Computed values

the SrMg2Pt (001) surface (space group Cmcm, No. 63) (16.2 Å film) was studied in DFT-LDA, where its N(E) within ~0.2 eV of EF equals 0.542 states/eV per atom. The (001) surface of LaAuZn2 (space group Cmcm) (6.8 Å film) was studied in r²SCAN+D3(BJ)-ATM, where its N(E) within ~0.2 eV of EF equals 0.526 states/eV per atom. The (11-20) surface of Pt2NiAgAl6 (space group P3m1) (6.3 Å film) was studied in r2SCAN meta-GGA, where its N(E) within ~0.2 eV of EF equals 0.373 states/eV per atom. the Ta3Ni4 (100) surface (space group I4/mmm, No. 139) (4.7 Å film) was studied in DFT (PBEsol), where its N(E) within ~0.2 eV of EF equals 1.263 states/eV per atom. Within HSE06 hybrid DFT, the TiNiAl2 (001) surface (space group Cmcm, No. 63) (12.5 Å film) is found to have a N(E) within ~0.2 eV of EF of 0.387 states/eV per atom. TaPt (space group P4/mmm, No. 123) was studied in r²SCAN+SOC, where its N(E) within ~0.2 eV of EF equals 0.498 states/eV per atom and its average band velocity magnitude at EF equals 6.726 10⁵ m/s. Within HSE06 hybrid DFT, the PtZnIn (110) surface (space group F-43m, No. 216) (10.9 Å film) (remark: doubtful: the k-mesh, or the interpolation on it, may be too coarse) is found to have a N(E) within ~0.2 eV of EF of 0.373 states/eV per atom. the Ti5NbAl6 (001) surface (space group Immm, No. 71) (5.9 Å film) was studied in DFT (PBEsol), where its N(E) within ~0.2 eV of EF equals 1.026 states/eV per atom. Within DFT-LDA, the YTi2Rh3 (101) surface (space group P4/mmm, No. 123) (8.8 Å film) is found to have a N(E) within ~0.2 eV of EF of 0.919 states/eV per atom. Within r2SCAN meta-GGA, ScZr2Bi (space group Cmcm, No. 63) is found to have a N(E) within ~0.2 eV of EF of 0.902 states/eV per atom. Within r²SCAN+D3(BJ)-ATM, the Nb7Mo (100) surface (space group I4/mmm, No. 139) (6.9 Å film) (remark: doubtful) is found to have a N(E) within ~0.2 eV of EF of 1.248 states/eV per atom. the Au3Al2 (100) surface (space group Pnma, No. 62) (6.0 Å film) was studied in HSEsol, where its N(E) within ~0.2 eV of EF equals 0.340 states/eV per atom. the Nb2W (001) surface (space group I4/mmm, No. 139) (19.4 Å film) was studied in SG4, where its N(E) within ~0.2 eV of EF equals 1.065 states/eV per atom. Within r2SCAN meta-GGA, a (101) film of CrAl4 (about 12 Å thick ({215} on the underlying tetragonal axes), with Au for the outermost Al) is found to have a N(E) within ~0.2 eV of EF of 0.439 states/eV per atom, a spin polarization near the Fermi level of -18.09 % and a maximum spin magnetic moment on a single atom of 3.613 Bohr magnetons. Within DFT (PBEsol), the Ta5Rh4Pt (110) surface (space group P4/mmm, No. 123) (4.0 Å film) is found to have a N(E) within ~0.2 eV of EF of 0.976 states/eV per atom. Within HSE12s, the Hf4NbC2N3 (010) surface (space group Cm, No. 8) (4.5 Å film) is found to have a N(E) within ~0.2 eV of EF of 0.290 states/eV per atom.